ZrAuCu (space group P-6m2) was studied in r2SCAN+SOC, where its mean density of states in a window of roughly ±0.2 eV centred on E_F equals 0.574 states/eV per atom and its avg. Fermi velocity v_F equals 4.625 10⁵ m/s.
a Zr2N2O(010) slab (space group C2/m) (8.5 Å slab) was studied in HSE12s, where its computed VBM–CBM gap equals 2.58 eV.
Within DFT-HSE06, a Ra2MgF6(100) slab (space group I4/mmm) (6.1 Å slab) is found to have a ⟨d_NN⟩ of 2.231 Å, a film thickness (nucleus to nucleus) of 6.078 Å and a shortest interatomic distance of 1.910 Å.
A substitutional aluminum impurity at the germanium site (Al_{Ge}) in Sr2NiGe (space group R3m) (site fraction 1/7) was studied in DFT-r2SCAN, where its substitutional energy equals 1.03 eV.
a Ti2Ni(101) slab (space group I4/mmm) (14.2 Å slab) was studied in r2SCAN+rVV10, where its surface energy per unit area equals 2.68 J m⁻².
AgSnSb (space group F-43m) was studied in DFT-PBEsol, where its cell volume per atom equals 25.5 A^3/atom.
A neutral germanium monovacancy (V_{Ge}) (site 10 of 12) in ordered Sn0.125Ge0.75Si0.125 (space group Cm) (48-atom host supercell, chemical potentials taken from the elemental phases) was studied in DFT-HSE06 (remark: doubtful: it includes the strain energy of another functional's geometry), where its formation enthalpy equals 1.35 eV.
Within DFT-PBEsol, a (010) slab of Mg2SiO4 (magnesium orthosilicate) (space group Fddd) (7.0 Å slab) is found to have an E_vac − E_CBM of 3.78 eV.
Within DFT-PBEsol, a neutral N-on-C antisite in Nb2MoCN2 (space group P3m1) (24-atom cell) is found to have a mean density of states in a window of roughly ±0.4 eV centred on E_F of 0.185 states/eV per atom.
Within DFT-HSE06, a substitutional beryllium impurity at the cobalt site (Be_{Co}) in cubic Laves phase NbCo2 (site fraction 1/16) is found to have a mean density of states in a window of roughly ±0.4 eV centred on E_F of 0.776 states/eV per atom.
Within HSE12s, Y3NiAl3Ge2 (space group P-62m) is found to have a mean density of states in a window of roughly ±0.2 eV centred on E_F of 0.410 states/eV per atom.
Within DFT-r2SCAN, a substitutional rhenium impurity at the iron site (Re_{Fe}) in FeSi (iron monosilicide) (space group Pm-3m) (site fraction 1/16) is found to have a substitutional energy of 0.77 eV.
In2Ga3P4As (space group Imm2) was studied in DFT-PBEsol, where its lowest Γ-point phonon frequency excluding acoustic modes (imaginary reported as negative) equals 55.05 cm^-1.
Within DFT-r2SCAN, a Ru2IrSi3(110) slab (space group P4/mmm) (8.3 Å slab) is found to have a WF of 4.93 eV.
Within DFT-r2SCAN, a MgHfAs2(10-10) slab (space group R-3m) (4.4 Å slab) is found to have a mean density of states in a window of roughly ±0.2 eV centred on E_F of 0.348 states/eV per atom.
Within DFT-r2SCAN, a Ba2Pt2Al(10-11) slab (space group R-3m) (15.0 Å slab) (remark: doubtful: the cells may differ in a second way, such as a distortion that only some of them made, so their differences needn't come from the stated change) is found to have a ⟨d_NN⟩ of 2.761 Å and a film thickness (nucleus to nucleus) of 13.47 Å.